DFT results

HSE06 run on rutile GeO2 in P42/mnm, interstitial vanadium (V, which isn't a vacancy), in the lowest form on its migration path (remark: not checked against measurements) finished: relaxation volume (charge +2, Fermi level at the valence band top) = 18.8 Å³, relaxation volume (charge +2, Fermi level at the conduction band bottom) = 35.7 Å³
r²SCAN run on diamond (C), defect pair of a substitutional nitrogen impurity and a substitutional sulfur impurity, in its lowest form at each charge finished: relaxation volume (charge +1, Fermi level at the valence band top) = 9.5 Å³, relaxation volume (charge +1, Fermi level at the conduction band bottom) = 10.4 Å³, slope of the formation energy with tensile biaxial strain in the (001) plane (charge +1, Fermi level at the valence band top) = -479 meV/%, slope of the formation energy with tensile strain under uniaxial stress along [110] (charge +1, Fermi level at the valence band top, minimum over orientations) = -344 meV/%, slope of the formation energy with tensile strain under uniaxial stress along [110] (charge +1, Fermi level at the valence band top, maximum over orientations) = -130 meV/%
r²SCAN run on alpha-quartz SiO2 in P3221, N on O's site next to interstitial Na, in its lowest form at each charge (remark: not checked against measurements) finished: relaxation volume (charge 0) = 21.8 Å³, slope of the formation energy with tensile biaxial strain in the (001) plane (charge 0) = -121 meV/%, slope of the formation energy with tensile strain under uniaxial stress along [100] (charge 0, minimum over orientations) = -85 meV/%, slope of the formation energy with tensile strain under uniaxial stress along [100] (charge 0, maximum over orientations) = -1 meV/%
DD-r²SCAN run on diamond cubic Si in Fd-3m, defect pair of a substitutional antimony impurity and nitrogen at an interstitial site, in its lowest form at each charge finished: relaxation volume (charge +1, Fermi level at the valence band top) = 17.3 Å³, relaxation volume (charge +1, Fermi level at the conduction band bottom) = 14.6 Å³, slope of the formation energy with tensile biaxial strain in the (001) plane (charge +1, Fermi level at the valence band top, minimum over orientations) = -217 meV/%, slope of the formation energy with tensile biaxial strain in the (001) plane (charge +1, Fermi level at the valence band top, maximum over orientations) = 29 meV/%, slope of the formation energy with tensile strain under uniaxial stress along [110] (charge +1, Fermi level at the valence band top, minimum over orientations) = -109 meV/%, slope of the formation energy with tensile strain under uniaxial stress along [110] (charge +1, Fermi level at the valence band top, maximum over orientations) = 70 meV/%
PBEsol run on zinc blende GaP in F-43m, palladium at an interstitial site, in the lowest form on its migration path (remark: not checked against measurements) finished: relaxation volume (charge 0) = 9.5 Å³
r²SCAN run on Ta in Im-3m, S migration by the interstitial mechanism, at the highest saddle for diffusion in three dimensions, S next to 8 Ta (remark: rough, from a coarse k-mesh) finished: relaxation volume = 19.9 Å³
DD-r²SCAN run on A-La2O3, defect pair of lanthanum-site zirconium and hydrogen at an interstitial site, in its lowest form at each charge (remark: not checked against measurements) finished: relaxation volume (charge +2, Fermi level at the valence band top) = 2.4 Å³, relaxation volume (charge +2, Fermi level at the conduction band bottom) = 3.4 Å³, slope of the formation energy with tensile biaxial strain in the (001) plane (charge +2, Fermi level at the valence band top) = 97 meV/%, slope of the formation energy with tensile strain under uniaxial stress along [100] (charge +2, Fermi level at the valence band top, minimum over orientations) = -17 meV/%, slope of the formation energy with tensile strain under uniaxial stress along [100] (charge +2, Fermi level at the valence band top, maximum over orientations) = 37 meV/%
r²SCAN run on hexagonal GaN, defect pair of gallium-site calcium and gallium-site iron, in its lowest form at each charge (remark: not checked against measurements) finished: relaxation volume (charge -1, Fermi level at the valence band top) = 11.7 Å³, relaxation volume (charge -1, Fermi level at the conduction band bottom) = 6.0 Å³, slope of the formation energy with tensile biaxial strain in the (001) plane (charge -1, Fermi level at the valence band top) = -240 meV/%, slope of the formation energy with tensile strain under uniaxial stress along [100] (charge -1, Fermi level at the valence band top, minimum over orientations) = -83 meV/%, slope of the formation energy with tensile strain under uniaxial stress along [100] (charge -1, Fermi level at the valence band top, maximum over orientations) = -77 meV/%